Crystal  Space group  Case  Functional  Remark  Result
GaAs  F-43m  Mg_Ga substitutional defect at a 30° Shockley partial with As core, Burgers vector 1/6⟨112⟩, line along ⟨110⟩, glide plane (111), core structure: glide set, with its core atoms paired along the line, one defect per 16.0 Å of line  dielectric-dependent r2SCAN hybrid on r2SCAN geometries  the same calculation in r2SCAN missed its lab check in Si; includes the potential of a charged line, which depends on the cell  dislocation binding energy of the defect with charge -1, positive if attractive 0.58 eV
Si  Fd-3m  substitutional Rh on the Si site at the 90° Shockley partial dislocation, Burgers vector 1/6⟨112⟩, line along ⟨110⟩, glide plane (111), core structure: glide set, with the double-period reconstruction, one defect per 15.4 Å of line  DFT-r2SCAN  this method missed its lab check  defect–dislocation binding energy at midgap EF, q = -1 at the core and q = +1 in the bulk, positive for attraction 0.84 eV; dislocation binding energy of the defect with charge 0, positive if attractive 0.64 eV; dislocation binding energy of the defect with charge -1, positive if attractive 1.22 eV
SiC  P63mc  O dopant on the C sublattice at the Si core of the 30° Shockley partial on the basal plane, 4H polytype, Burgers vector 1/3⟨1-100⟩, line along ⟨11-20⟩, glide plane (0001), core structure: glide set, with its core atoms paired along the line, one defect per 12.3 Å of line  DFT-r2SCAN  this method missed its lab check in Si  binding energy to the dislocation (positive = attractive) at a Fermi level 0.44 eV above the VBM 0.49 eV; binding energy to the dislocation (positive = attractive) at a Fermi level 2.44 eV above the VBM 1.71 eV
W  Im-3m  substitutional Co (W site) at the 1/2⟨111⟩ dislocation of edge character, dislocation with b = 1/2⟨111⟩ lying along ⟨112⟩ in the (110) slip plane, defect–image distance 7.7 Å along the line  r2SCAN on PBEsol geometries  this method missed its lab check  segregation energy to the dislocation, sign chosen so that positive means attraction 1.48 eV
GaN  P63mc  Ga-site Si at a full basal ⟨a⟩ screw dislocation, Burgers vector 1/3⟨11-20⟩, line along ⟨11-20⟩, core structure: shuffle set, in the middle of a six-membered ring, one defect per 12.7 Å of line  HSE06 on r2SCAN geometries  the same calculation in r2SCAN missed its lab check in Si  binding energy to the dislocation (positive = attractive) at a Fermi level 0.16 eV above the VBM 0.11 eV; binding energy to the dislocation (positive = attractive) at a Fermi level 2.98 eV above the VBM 0.11 eV
Mo  Im-3m  silver replacing molybdenum at the 71-degree mixed (1/2)⟨111⟩ dislocation, dislocation with b = 1/2⟨111⟩ lying along ⟨111⟩ in the (110) slip plane, defect–image distance 8.1 Å along the line  RPBE on PBEsol geometries  the same calculation in r2SCAN missed its lab check in other metals  segregation energy to the dislocation, sign chosen so that positive means attraction 0.91 eV
Ge  Fd-3m  H on an interstitial site at the 90° Lomer dislocation, Burgers vector 1/2⟨110⟩, line along ⟨110⟩, glide plane (001), core structure: 5/7 ring, one defect per 16.1 Å of line  HSE06 on r2SCAN geometries  the same calculation in r2SCAN missed its lab check in Si; an electronic state is unsure; the crystal between the cell's cores is strongly sheared  E_bind to the dislocation, positive when bound, EF at 12% of Eg from the valence band maximum, q_core = 0 and q_bulk = +1 0.55 eV
Cu  Fm-3m  C interstitial at the 1/2⟨110⟩ edge dislocation, dislocation with b = 1/2⟨110⟩ lying along ⟨112⟩ in the (111) slip plane, defect–image distance 8.7 Å along the line  RPBE on PBEsol geometries  the same calculation in r2SCAN missed its lab check  segregation energy to the dislocation, sign chosen so that positive means attraction 0.31 eV